| formula | symmetry | case | method | remark | formation energy E_f [eV] |
|---|---|---|---|---|---|
| Nb3AlC2N2 | P3m1 | neutral Nb vacancy (next to 4 C), 32-atom cell, from the pure elements | OFR2 | doubtful: it includes the strain energy of another functional's geometry | 3.44 |